First-principles data

[r²SCAN+U] RaCrP2O7 (P-1): nearest-neighbour bond length d(P–O) = 1.49 Å, nearest-neighbour bond length d(Cr–O) = 2.02 Å, nearest-neighbour bond length d(Ra–O) = 2.80 Å
[r2SCAN meta-GGA] BaLaNi2P2 (P-3m1): nearest-neighbour bond length d(Ni–P) = 2.31 Å, nearest-neighbour bond length d(La–P) = 3.09 Å, nearest-neighbour bond length d(Ba–Ni) = 3.33 Å
[r2SCAN meta-GGA] La3CoGa3Ge2 (P-62m): nearest-neighbour bond length d(Co–Ga) = 2.68 Å, nearest-neighbour bond length d(La–Co) = 2.88 Å, nearest-neighbour bond length d(Ga–Ge) = 2.95 Å
[r2SCAN meta-GGA] intermetallic Hf2Zr2Ti3 (C2/m): nearest-neighbour bond length d(Zr–Ti) = 2.80 Å, nearest-neighbour bond length d(Hf–Ti) = 2.88 Å
[r2SCAN meta-GGA] hafnium zirconium iridium antimonide (Hf3Zr3IrSb2) (P-62m): nearest-neighbour bond length d(Hf–Ir) = 2.66 Å, nearest-neighbour bond length d(Zr–Sb) = 3.00 Å
[r2SCAN meta-GGA] intermetallic Ca2Cu7Zn3 (P2/m): nearest-neighbour Cu–Cu distance = 2.49 Å, nearest-neighbour bond length d(Cu–Zn) = 2.51 Å, nearest-neighbour bond length d(Ca–Cu) = 2.92 Å
[r²SCAN+rVV10] Ca3LaTe4 (Cmmm): nearest-neighbour bond length d(Ca–Te) = 3.14 Å, nearest-neighbour bond length d(La–Te) = 3.22 Å
[r²SCAN+rVV10] Cs2VSe2S (C2/m): nearest-neighbour bond length d(V–S) = 2.23 Å, nearest-neighbour bond length d(V–Se) = 2.27 Å, nearest-neighbour bond length d(Cs–Se) = 3.56 Å
[r2SCAN meta-GGA] CoPt2 (Immm): nearest-neighbour Pt–Pt distance = 2.66 Å, nearest-neighbour bond length d(Co–Pt) = 2.68 Å
[r²SCAN+rVV10] C24H34Cl4N2O4Ti (P-1): nearest-neighbour bond length d(Ti–Cl) = 2.36 Å
[r2SCAN meta-GGA] intermetallic Y3Zn2Ga4 (C2/m): nearest-neighbour bond length d(Zn–Ga) = 2.48 Å, nearest-neighbour bond length d(Y–Ga) = 3.03 Å
[r2SCAN meta-GGA] intermetallic Fe6Pd5Pt (Immm): nearest-neighbour bond length d(Fe–Pd) = 2.66 Å, nearest-neighbour bond length d(Fe–Pt) = 2.67 Å
[r²SCAN+rVV10] Ta2WTe4Se2 (P3m1): nearest-neighbour bond length d(W–Se) = 2.59 Å, nearest-neighbour bond length d(Ta–Te) = 2.77 Å
[r2SCAN meta-GGA] scandium nickel boride (ScNiB3) (Cmcm): nearest-neighbour B–B distance = 1.77 Å, nearest-neighbour bond length d(Ni–B) = 2.01 Å, nearest-neighbour bond length d(Sc–B) = 2.45 Å
[r2SCAN meta-GGA] Ba2Zn2Si (C2/m): nearest-neighbour bond length d(Zn–Si) = 2.50 Å, nearest-neighbour bond length d(Ba–Zn) = 3.42 Å
[r2SCAN meta-GGA] ZrTiCu (P4/nmm): nearest-neighbour bond length d(Ti–Cu) = 2.63 Å, nearest-neighbour bond length d(Zr–Cu) = 2.91 Å
[r²SCAN+rVV10] C6H10AuCl (P41): nearest-neighbour bond length d(C–H) = 1.09 Å, nearest-neighbour C–C distance = 1.24 Å, nearest-neighbour bond length d(Au–C) = 2.14 Å, nearest-neighbour bond length d(Au–Cl) = 2.29 Å
[r²SCAN+rVV10] lanthanum gadolinium oxide (La3GdO) (Pm-3m): nearest-neighbour bond length d(La–O) = 2.59 Å, nearest-neighbour bond length d(La–Gd) = 3.66 Å
[r²SCAN+rVV10] Pd2SBr2 (I41/amd): nearest-neighbour bond length d(Pd–S) = 2.28 Å, nearest-neighbour bond length d(Pd–Br) = 2.48 Å
[r²SCAN+U+rVV10] cesium rubidium vanadium chloride (CsRb2VCl6) (P21/m): nearest-neighbour bond length d(V–Cl) = 2.38 Å, nearest-neighbour bond length d(Rb–Cl) = 3.20 Å, nearest-neighbour bond length d(Cs–Cl) = 3.31 Å
[r²SCAN+U] NiAuF5 (C2/c): nearest-neighbour bond length d(Au–F) = 1.93 Å, nearest-neighbour bond length d(Ni–F) = 1.98 Å
[r²SCAN+rVV10] C14H14CuIN2O2 (Pc): nearest-neighbour bond length d(H–C) = 1.08 Å, nearest-neighbour bond length d(C–O) = 1.22 Å, nearest-neighbour bond length d(N–C) = 1.34 Å, nearest-neighbour C–C distance = 1.38 Å, nearest-neighbour bond length d(N–Cu) = 2.00 Å, nearest-neighbour bond length d(Cu–I) = 2.61 Å
[r2SCAN meta-GGA] potassium yttrium double sulfate (R-3): nearest-neighbour bond length d(S–O) = 1.44 Å, nearest-neighbour bond length d(Y–O) = 2.26 Å, nearest-neighbour bond length d(K–O) = 2.99 Å
[r2SCAN meta-GGA] rhodium copper germanide (RhCuGe2) (Pmc21): nearest-neighbour bond length d(Rh–Ge) = 2.42 Å, nearest-neighbour bond length d(Cu–Ge) = 2.46 Å